DFT results

Within DFT (r2SCAN), Hf$_2$Ti$_4$N$_3$S$_3$ (No. 15) is found to have a resistivity times mean free path along worst axis of 27.4 ×10⁻¹⁶ Ω m².